First-principles data

NH₃* → NH₂* + H* on Mo(110) already carrying 8.9 × 10¹⁴ Cl adatoms/cm², in-plane cell area 1.12 nm²; harmonic transition-state theory on RPBE//rev-vdW-DF2 (remark: the layer rearranges into a higher form than its reference, and a lower one may exist; the barrier may be too high, as the path starts above the reactants' lowest state); log10 of the backward rate constant in s⁻¹ (300 °C, per site at unit coverages): 3.0
the reaction BHN(C(CH3)(NCH3))(CH3)* → Me-amd* + BH* on Ru(10-15), Me-amd: N,N'-dimethylacetamidinate; harmonic transition-state theory on r2SCAN+rVV10//rev-vdW-DF2 (remark: the same calculation in rev-vdW-DF2 missed its lab check on barriers; the barrier may be far too high, as the path may not begin at the reactant's lowest pose); log10 of the backward rate constant in s⁻¹ (300 °C, per site at unit coverages): 3.6
CH₂CH₂I(a) → C₂H₄(a) + I(a) on the Rh(111) facet; harmonic transition-state theory on optB88-vdW//rev-vdW-DF2 (remark: the same calculation in rev-vdW-DF2 missed its lab check on barriers; no saddle, as the path falls straight to the products; a reactant or product has no intact minimum); log10 of the backward rate constant in s⁻¹ (300 °C, per site at unit coverages): -0.3